According to DFT-PBEsol, marcasite-type RuN2 (uniaxial strain ∥ [001]: +3%) has a cell volume per atom of 9 A^3/atom.

At the DFT-PBEsol level, monoclinic Ca3Al2GaSi2TaO14 (C2, No. 5) (remark: doubtful) shows a hole conductivity effective mass (directional harmonic mean) of 3.160 m₀.

According to DFT-r2SCAN, tetragonal Ru4RhAl5 (P4/mmm, No. 123) has a D(E) averaged from about 0.2 eV below to about 0.2 eV above EF of 0.624 states/eV per atom.

According to DFT-HSE06, tetragonal Ta2Zr2GeSi (P4mm, No. 99) (constrained to the Ta2V2GeSi lattice) has a D(E) averaged from about 0.2 eV below to about 0.2 eV above EF of 0.468 states/eV per atom.

At the DFT-HSE06 level, monoclinic BaMoO4 (P21/m, No. 11) shows an E_form of -2.5 eV atom⁻¹. When BaMoO4 (I41/a) is measured, the formation enthalpy is -373.8 kcal/mol (298 K).

At the DFT-PBEsol level, trigonal AgLiCdO2 (P3m1, No. 156) (remark: doubtful: the cell is unstable against strain in DFT) shows an elastic modulus C11 of 82.66 GPa, an elastic modulus C12 of 90.54 GPa, an elastic modulus C13 of 82.06 GPa, an elastic modulus C33 of 138.4 GPa and an elastic modulus C44 of -3.63 GPa.

According to DFT (LDA), Y6Al2C (Fm-3m) (remark: doubtful: the average over energy may be far from the value at the Fermi level itself, and can even change the other way) has a D(E) averaged from about 0.2 eV below to about 0.2 eV above EF of 0.676 states/eV per atom.

At the DFT-r2SCAN level, Na2CdGeS4 (I-4) shows an ε(0) of 8.

At the DFT-HSE06 level, monoclinic Li4Zn4As3P (Cm, No. 8) shows an E_form of -0.6 eV atom⁻¹.

According to AM05, cubic NaLiTe (F-43m, No. 216) (remark: without LO-TO splitting) has a maximum zone-center phonon frequency (no LO-TO splitting) of 229 1/cm.

At the r2SCAN+D4 level, orthorhombic BiInO3 (Pnma, No. 62) shows an average ε∞ of 5.698 and a polarization-averaged long-wavelength refractive index of 2.387.

At the GAM level, TiSi (P4/mmm) (remark: doubtful) shows a D(E) averaged from about 0.2 eV below to about 0.2 eV above EF of 0.505 states/eV per atom.

According to PET-OMat-S (machine-learned potential), orthorhombic BaSrHgSb2 (Cmc21, No. 36) has an E_form of -0.8 eV atom⁻¹.

At the PET-OMat-S (machine-learned potential) level, HfRuNiAl (F-43m) shows a cell volume per atom of 15 A^3/atom.

At the DFT-PBEsol level, tetragonal Au2AgZn (P4/mmm, No. 123) shows a D(E) averaged from about 0.2 eV below to about 0.2 eV above EF of 0.264 states/eV per atom, an average electron speed at the Fermi level of 11.51 10⁵ m/s, a polycrystalline shear modulus in the Voigt-Reuss-Hill approximation of 24.85 GPa, a polycrystalline Young's modulus (Hill) of 70.49 GPa, an elastic modulus C11 of 155.3 GPa and an elastic modulus C12 of 132.7 GPa.

At the PET-OMAD-S (machine-learned potential) level, tetragonal B7N4P3 (I-4m2, No. 119) (at 1.5 GPa) shows a direction-averaged lattice contribution to the thermal conductivity at 300 K of 123.2 W/m·K, a lattice thermal conductivity perpendicular to the c axis at 300 K of 149.3 W/m·K and an isotropic average of the lattice thermal conductivity tensor at 300 K in the absence of isotopic disorder of 134.7 W/m·K.